Task: estimate the transition-state theory on r²SCAN+rVV10 result for the reaction [C4H12NSi]* + Ru(cymene)(chd) → [C4H12NSi]Ru(cymene)* + chd (Ru(cymene)(chd) = (1,3-cyclohexadiene)(p-cymene)ruthenium) at a full inhibitor layer of bis(dimethylamino)dimethylsilane (bound by SiMe2(NMe2)2 + H* → SiC4H12N* + C2H7N; 2.1 per nm²) on amorphous SiO2 with 4.1 OH per nm² (1.45 nm² cell, gas at 10 Pa) (remark: not checked against measurements; a spectator ligand has slipped on or left its metal; no saddle was found; one patch of a glass that a learned potential made; the products lie above the transition state; the slab has a lower form; with estimated vibrations).
Answer: log10 of the net rate per site in s⁻¹ at 150 °C, for this reaction in the absence of competing ones -29.7, log10 of the net rate per site in s⁻¹ at 250 °C, for this reaction in the absence of competing ones -23.7 and log10 of the net rate per site in s⁻¹ at 350 °C, for this reaction in the absence of competing ones -19.7

Q: What does transition-state theory on rev-vdW-DF2//r²SCAN+rVV10 give for tris(methylcyclopentadienyl)yttrium adsorbed on a full inhibitor layer of aniline (bound by aniline → C6H6N* + ½ H2; 2.7 per nm²), less one molecule per cell, on bare W(110) (1.48 nm² cell, gas at 10 Pa) (remark: not checked against measurements; with estimated vibrations)?
A: The log10 of the equilibrium site occupancy (fraction of sites) by the intact molecule at 250 °C, neglecting reactions is -1.4.

Task: estimate the rev-vdW-DF2//r²SCAN+rVV10 result for a full inhibitor layer of 1-octanethiol (bound by OctSH + OH* → C8H17S* + H2O) on amorphous HfO₂ with 6.7×10¹⁴ OH/cm² (grafting density 4.2 molecules/nm², 1.19 nm² simulation cell) (remark: r2SCAN+rVV10 missed its lab check on layers' densities and losses; one patch of a glass that a learned potential made; the full layer is unfavourable at 200 °C and 100 Pa).
Answer: layer-averaged reaction energy per molecule -0.18 eV

Task: estimate the transition-state theory on optB88-vdW//r²SCAN+rVV10 result for bis(ethylcyclopentadienyl)ruthenium adsorbed on a full inhibitor layer of 1,3-diisopropylimidazol-2-ylidene (bound by IiPr → C9H15N2* + ½ H2; 1.9 per nm²), less one molecule per cell, on bare Ru(0001) surface (1.57 nm² supercell, gas pressure 10 Pa) (remark: not checked against measurements; with estimated vibrations).
Answer: log10 of the equilibrium site occupancy (fraction of sites) by the intact molecule at 250 °C, neglecting reactions -4.2

Q: What does r²SCAN+rVV10 give for Mo(CO)6 adsorbed on a full inhibitor layer of 1-hexyne (bound by BuCCH → C6H9* + ½ H2; 5.6 per nm²), less one molecule per cell, on clean TiN(100) surface (lateral cell area: 1.78 nm²) (remark: not checked against measurements)?
A: The E_ads of the molecule (negative = bound) is -0.63 eV.

Task: estimate the transition-state theory on r²SCAN+rVV10 result for the reaction SiH2(NEt2)2 → C8H21N2Si* + H* (by C-H scission; SiH2(NEt2)2 = bis(diethylamino)silane) at a full inhibitor layer of aniline (bound by aniline → C6H6N* + ½ H2; 5.4 per nm²), less one molecule per cell, on bare Cu(111) (1.48 nm² cell, gas at 10 Pa) (remark: not checked against measurements; assumes that the H is carried off; with estimated vibrations).
Answer: log10 of the net rate per site in s⁻¹ at 150 °C, for this reaction in the absence of competing ones -19.9, log10 of the net rate per site in s⁻¹ at 250 °C, for this reaction in the absence of competing ones -16.6 and log10 of the net rate per site in s⁻¹ at 350 °C, for this reaction in the absence of competing ones -14.4